rhombohedral BaPt2Au (space group #166) by DFT-PBEsol → density 12.13 g/cm³, energy above competing phases 104 meV/atom, states at Fermi level 0.53 per eV per atom
orthorhombic SrRuO3 (space group #63) by DFT (r2SCAN) → density 6.47 g/cm³, energy above competing phases 33 meV/atom, cohesive energy 5.34 eV/atom [experiment: SrRuO3 (orthorhombic perovskite, Pnma): density 6518 kg/m³]
cubic V2MnOs (space group #225) by DFT (r2SCAN) → density 10.66 g/cm³, energy above competing phases 18 meV/atom, cohesive energy 5.48 eV/atom, states at Fermi level 0.66 per eV per atom
orthorhombic CsIrTaO6 (space group #74) by DFT (r2SCAN) → density 7.23 g/cm³, energy above competing phases 12 meV/atom, cohesive energy 5.57 eV/atom
K4Dy3BiS8 (space group R-3m) by DFT (r2SCAN) → density 4.40 g/cm³, energy above competing phases 2 meV/atom
tetragonal Mo2Co (space group #140) by DFT-PBEsol → density 10.20 g/cm³, states at Fermi level 1.08 per eV per atom
trigonal Se9S (space group #152) by r2SCAN+rVV10 → density 4.63 g/cm³, energy above competing phases 11 meV/atom, cohesive energy 2.73 eV/atom
orthorhombic LiNbSiO5 (space group #62) by DFT (r2SCAN) → density 3.74 g/cm³, energy above competing phases -6 meV/atom, cohesive energy 6.25 eV/atom
monoclinic SiO2 (space group #15) by DFT (r2SCAN) → density 2.94 g/cm³, energy above competing phases 29 meV/atom, cohesive energy 6.44 eV/atom [experiment: SiO2 (amorphous, fused quartz fiber): density 2.2 g/cm³; SiO2 (phase not stated): cohesive energy 445.8 kcal/mol (atomization enthalpy of polymeric solid)]
rhombohedral Sc2HfB4O (space group #166) by DFT (r2SCAN) → density 6.65 g/cm³, energy above competing phases -13 meV/atom, cohesive energy 6.82 eV/atom, states at Fermi level 0.19 per eV per atom
MgHf3S6 (space group R-3) by r2SCAN+rVV10 → density 6.09 g/cm³, energy above competing phases 25 meV/atom, cohesive energy 5.79 eV/atom, states at Fermi level 0.33 per eV per atom
tetragonal BaNi2P8 (space group #139) by DFT (r2SCAN) → density 3.94 g/cm³, energy above competing phases 197 meV/atom, cohesive energy 3.85 eV/atom, states at Fermi level 0.70 per eV per atom
CrMoN4 (space group Pmmn) by DFT (r2SCAN) → density 6.54 g/cm³, energy above competing phases 166 meV/atom, cohesive energy 5.06 eV/atom
tetragonal TaMo3 (space group #129) by DFT (r2SCAN) → density 12.04 g/cm³, energy above competing phases -1 meV/atom, cohesive energy 6.35 eV/atom, states at Fermi level 0.36 per eV per atom
tetragonal CuZn2AlTe4 (space group #121) by r2SCAN+rVV10 → density 5.51 g/cm³, energy above competing phases 0 meV/atom, cohesive energy 3.12 eV/atom
orthorhombic Li3NiIr5Zn (space group #38) by DFT (r2SCAN) → density 14.06 g/cm³, energy above competing phases 103 meV/atom, cohesive energy 4.79 eV/atom, states at Fermi level 0.82 per eV per atom
trigonal Sc2TiN3 (space group #164) by DFT (r2SCAN) → density 4.68 g/cm³, energy above competing phases 1 meV/atom, cohesive energy 6.62 eV/atom, states at Fermi level 0.22 per eV per atom
monoclinic Ca3La7Ce3N13 (space group #8) by DFT (r2SCAN) → density 6.24 g/cm³, energy above competing phases 24 meV/atom, cohesive energy 5.65 eV/atom
monoclinic MgIn3SnP5 (space group #4) by r2SCAN+rVV10 → density 4.23 g/cm³, energy above competing phases 4 meV/atom, cohesive energy 3.46 eV/atom
monoclinic Y3InTe6 (space group #12) by DFT (r2SCAN) → density 5.46 g/cm³, cohesive energy 4.13 eV/atom
cubic VW (space group #221) by DFT (r2SCAN) → density 13.53 g/cm³, energy above competing phases 3 meV/atom, cohesive energy 6.40 eV/atom, states at Fermi level 0.86 per eV per atom
tetragonal CuO (space group #127) by r2SCAN+U → density 6.48 g/cm³, energy above competing phases 58 meV/atom [experiment: CuO (tenorite, C2/c): density 6.5 g/cm³]
tetragonal GaGe6As (space group #121) by DFT (r2SCAN) → density 5.23 g/cm³, energy above competing phases 87 meV/atom, cohesive energy 3.65 eV/atom
orthorhombic MnCoGa2 (space group #62) by DFT (r2SCAN) → density 7.33 g/cm³, energy above competing phases 98 meV/atom, cohesive energy 3.54 eV/atom, states at Fermi level 0.13 per eV per atom